Computed values

According to r2SCAN, ZrW2Mn9 (space group R-3m) has a states at the Fermi level per eV per atom of its element (Zr 4d) of 0.67, a states at the Fermi level per eV per atom of its element (W 5d) of 1.11 and a states at the Fermi level per eV per atom of its element (Mn 3d) of 0.79. At the r2SCAN level, Mg2Ag2Au5 (space group P-1) shows a reflectance (450 nm) of 58 %, a reflectance (550 nm) of 77 %, a reflectance (633 nm) of 83 % and a reflectance (650 nm) of 84 %.